HSE06//r2SCAN+rVV10 predicts that AlN(0001), with OH on three in four of the top Al atoms and H2O on the rest, after adsorbing 4.0 HF per nm² (1.00 nm² cell) (remark: a rebuilt layer, which a real surface needn't reach; the polar slab has an unscreened field; the starting surface has a lower form) has a VBM of the upper half of the slab vs. vacuum of -7.43 eV.

r2SCAN+rVV10 predicts that the surface obtained by adsorbing 14.4 HCl per nm² on bare a-Al₂O₃ (surface unit cell of 1.11 nm²) (remark: a rebuilt layer, which a real surface needn't reach; one patch of a glass that a learned potential made) has a VBM of the upper half of the slab vs. vacuum of -8.16 eV and a conduction band minimum of the slab's upper half relative to vacuum of -3.34 eV.

r2SCAN+rVV10 predicts that tetragonal SrTiO₃(001) with TiO₂ termination, initially bare, after uptake of 9.9 HF/nm² (surface unit cell of 1.21 nm²) (remark: a rebuilt layer, which a real surface needn't reach) has a VBM of the upper half of the slab vs. vacuum of -7.33 eV and a conduction band minimum of the slab's upper half relative to vacuum of -4.99 eV.